Formula & Case & Functional & Remark & r(W···F) of the scissile bond in the transition structure [Å] & ν$_{imag}$ of the transition state (magnitude, slab frozen) [cm-1] & net adsorbate charge at the transition state from Bader analysis [e] & Change in forward activation energy on including zero-point energy [eV] \\
\hline
the reaction WOF4* → WOF3* + F* on Si-terminated tetragonal WSi2(112) precovered with 14.5 F per nm² & 1.24 nm² cell & rev-vdW-DF2 & the layer has a lower arrangement that the search missed; the surface itself rearranges; the layer rearranges into a higher form than its reference, and a lower one may exist; may include a further rebuilding of the surface & 2.04 & 38 & -0.24 & -0.02 \\